Calculated properties

According to DFT-r2SCAN, Hf₃RuAl₃Ge₂ (hafnium ruthenium aluminum germanide) (space group P-62m) has an electron occupation of the 5d subshell per hafnium atom of 3.1, a Hf 5d-band center vs. E_F (occupied states) of -2.94 eV, an electron occupation of the 4d subshell per ruthenium atom of 7.6, a Ru 4d-band center vs. E_F (occupied states) of -2.99 eV, an electron occupation of the 3p subshell per aluminum atom of 2.2 and an Al 3p-band center vs. E_F (occupied states) of -4.37 eV. At the r²SCAN shifted to the HSE06 gap+SOC level, Fr₂TlYI₆ (francium thallium yttrium iodide) (space group Fm-3m) shows an E_onset (direct absorption, α = 10/μm) of 3.80 eV, a direct contribution to the absorption coefficient at 589 nm of 0.00 per μm and a theoretical maximum power conversion efficiency of a 0.5 μm thick solar cell from direct absorption of 1.3 %. According to DFT-r2SCAN, TiTa2Mo (space group Immm) has an elastic modulus c11 of 297 GPa, an elastic modulus c12 of 141 GPa, an elastic modulus c13 of 134 GPa, an elastic modulus c22 of 276 GPa, an elastic modulus c23 of 130 GPa and an elastic modulus c33 of 296 GPa. At the DFT-r2SCAN level, intermetallic Ca₃ZnIn (space group Cmcm) shows a compression modulus of 29 GPa.